Calculated properties

formula & symmetry & system & theory & remark & result \\
\hline
Zr4NiZn3(110) surface & P4/mmm & 11.5 Å slab & DFT-PBEsol & - & surface energy per unit area 1.8 J/m2 \\
SrCaCo4Ga2B2 & C2 & - & DFT (LDA) & doubtful: it includes the strain energy of another functional's geometry & formation energy referenced to the F222 phases of SrCaCo4Ga4 and SrCaCo4B4 108.0 meV/atom \\
LaRuSbO6(11-20) surface & P312 & 7.9 Å slab & r2SCAN+D3(BJ) & - & net magnetic moment μ 0.2 μB/atom \\
ReW2Ni12 & I4/m & - & DFT-PBEsol & - & heat of formation -0.1 eV/atom \\
Sc5AlN6 & Cmmm & (010) surface, 6.6 Å film & vdW-DF3-opt2 & - & IP 3.5 eV \\
MgPt2In & - & (100) film, about 8 Å thick ({110} on the underlying tetragonal axes), with Cd for the outermost In & hybrid DFT (HSE06) & - & electronic density of states near the Fermi level (within about 0.2 eV) 0.287 states/eV per atom \\
BeZnSiGeAs4 & C2 & - & DFT (r2SCAN) & - & volume per atom 21 Å^3/atom \\
YbPdTl & P31m & Ga replacing Tl, substituted fraction x = 1/9 & DFT-PBEsol & - & energy of substitution -0.5 eV \\
ScBiTe3 & R3m & - & rev-vdW-DF2 & doubtful: it includes the strain energy of another functional's geometry & heat of formation -0.7 eV/atom \\
NaCrSe2 & R3m & S replacing Se (site 2 of 2), substituted fraction x = 1/14 & DFT-PBEsol & - & energy of substitution -0.3 eV \\
Ta4Pt2CoNiCu4Al4 & I-42m & - & DFT (r2SCAN) & - & volumetric mass density 11.69 g/cm3; average distance from each atom to its closest neighbor 2.592 Å; Ni–neighbour distance averaged over the 8 closest atoms 2.612 Å; Co–neighbour distance averaged over the 8 closest atoms 2.582 Å \\
ScNi2Sb(10-10) surface & P63/mmc & 3.6 Å slab & PBEsol+DMFT & - & maximum PM-phase persistent d-shell moment 0.080 Bohr magnetons; largest instantaneous d-shell magnetic moment 0.966 Bohr magnetons; QP mass enhancement 1.263 \\
Ti2SiO6 & Cc & - & DFT-PBEsol & - & Si–neighbour distance averaged over the 4 closest atoms 1.633 Å; Ti–neighbour distance averaged over the 4 closest atoms 1.806 Å \\
La3CoGa3Ge2 & P-62m & - & MACE-MPA-0 (machine-learned potential) & - & lowest zone-centre optic mode frequency (negative when imaginary) 54.82 cm^-1 \\
SrZnAsF & - & (100) film, about 8 Å thick, with P for the outermost As & DFT-PBEsol & - & electron affinity χ 2.5 eV \\
AuCu I(101) surface & - & 6.6 Å slab & DFT (r2SCAN) & - & electronic density of states near the Fermi level (within about 0.2 eV) 0.298 states/eV per atom \\